DFT results

We ran HSE06 on r²SCAN geometries on the 3C polytype of SiC (F-43m) with thallium substituting for 6.25% of the carbon at a dopant density of 3.0×10²¹ cm⁻³ (periodic charge-neutral doping, pristine r2SCAN lattice constants, SOC not included) (remark: not checked against measurements; the conduction band edge is ill-defined) and found that its doping-induced energy shift of the bottom level of the split CB edge manifold is -0.858 eV, its spectral weight carried by the lowest level arising from the conduction-band-edge splitting is 27 %, its shift of the second-lowest split CBM level upon doping is 0.421 eV and its spectral weight of the second-lowest sublevel of the split CBM is 61 %.
When Al(111)-supported Mn3 cluster (most favorable lying-down configuration) is calculated with r²SCAN+rVV10, the shortest Mn-Mn distance in the cluster is 2.65 Å, the nearest-neighbour distance to surface Al is 2.53 Å, the net spin magnetisation of the cluster by Hirshfeld partitioning is 12.6 Bohr magnetons and the binding energy of the cluster to the surface, relative to the free cluster in the same frozen geometry (positive if bound) is 5.80 eV.
When Si dangling-bond defect of the Si_2O≡Si type near the interface of HfO2 on Si(001) (0.4 Å into the Si from interface 1, the upper (001) face of Si against HfO2, total charge 0, reaction: Si-H → H in one of that atom's back bonds) is calculated with r²SCAN (remark: one path at one site in one model; the same calculation in HSE06 missed its lab check), the E_a,fwd is 1.83 eV, the E_TS − E_FS is 0.04 eV and the total-energy change from initial to final state is 1.79 eV.
When the loss of one H atom from adsorbed CH3CH2OH to the Mo(110) surface, leaving CH2CH2OH* and H*, at a CH2CHCHCH2 precoverage of 1.8 per nm² (in-plane cell area 1.12 nm²) is calculated with harmonic transition-state theory on r²SCAN+rVV10//rev-vdW-DF2 (remark: the same calculation in rev-vdW-DF2 missed its lab check on clean surfaces' barriers; the layer has a lower arrangement that the search missed; any barrier to entering the layer is left out), the log10 of the reactive sticking coefficient at 300 °C, neglecting site blocking by the layer is -2.2.
When Hf at the In position in w-InN (charge +1, defect conc. 1E20 cm-3, w/o free-carrier scattering) is calculated with PBEsol (partly with r²SCAN force constants) + T-matrix and Boltzmann transport (remark: the same calculation in r2SCAN missed its lab check on dopants that give free carriers; the defect's scattering is probably a little low; the host's gap nearly or wholly closes in this functional), the κ_lat perpendicular to c at room temperature is 87.0 W/(m·K) and the κ_L ∥ c at room temperature is 92.0 W/(m·K).
When a complex of Y at the Al position and Y at the Al position in alpha-Al2O3 (charge +2, spin 1, about C1 symmetry, nucleus: O with 3 Al at 1.87 to 2.02 Å, with the most spin) is calculated with HSE, the a_iso(¹⁷O) is -22.5 MHz, the ¹⁷O anisotropic hfi parameter (A∥ − a)/2 is -54.7 MHz, the electric quadrupole interaction constant eQV_zz/h of O-17 is -11.7 MHz, the η_EFG is 0.27, the N↑ − N↓ in the atom's Voronoi cell is 0.684 electrons and the s-orbital spin population in the atom's PAW sphere is 0.011 electrons.
We ran DD-RSH-CAM on Nb at the Ge position in ordered GeSe0.75S0.25 [No. 2] (chemically ordered alloy, 2i lattice site, coordination shell of 1 S and 2 Se with mean radius 2.53 Å) and found that its lowest stable defect charge state is -1 e.
When In migration by the vacancy mechanism in RuSi [Pm-3m] (on Ru's site, paired with a vacancy of Ru) is calculated with r²SCAN, the net atomic charge of In from Bader analysis, lowest-energy state is 0.56 e, the In magnetic moment in the lowest-energy configuration is 0 Bohr magnetons, the defect relaxation volume in the ground state is 5.1 Å^3, the d_min(In-Si) in the lowest-energy configuration is 2.63 Å and the d_min(In-Ru) in the lowest-energy configuration is 2.83 Å.